DFT results

Q: What does r2SCAN give for Ag on the Ir site (Ag<sub>Ir</sub>) in Ca<sub>3</sub>Ir<sub>4</sub>Si<sub>4</sub> [#121] (1 in 12)?
A: The ΔE<sub>sub</sub> is 1.87 eV.

Q: What does PBEsol+D3(BJ) give for Cd on the In site (Cd<sub>In</sub>) in ordered In<sub>0.5</sub>Ga<sub>0.5</sub>Se [#51] (1 in 8) (remark: doubtful: it includes the strain energy of another functional's geometry)?
A: The ΔE<sub>sub</sub> is 0.70 eV.

Q: What does HSE06 give for Ni on the Pd site (Ni<sub>Pd</sub>) in Rh<sub>2</sub>PdAl<sub>3</sub> [#123] (1 in 4) (remark: doubtful: it includes the strain energy of another functional's geometry)?
A: The ΔE<sub>sub</sub> is 0.79 eV.

Task: estimate the PBEsol result for Fe on the Nb site (Fe<sub>Nb</sub>) (5-fold site) in tetragonal Nb<sub>4</sub>N<sub>3</sub> (1 in 20).
Answer: ΔE<sub>sub</sub> 2.41 eV